We ran PBE0-D3(BJ)//ωB97X-D3(BJ) on the gas-phase dissociative ionization e⁻ + PH2(NMe2) → PH(NMe2)⁺ + H + 2 e⁻ (remark: not checked against measurements) and found that its thermochemical onset at 0 K is 9.79 eV.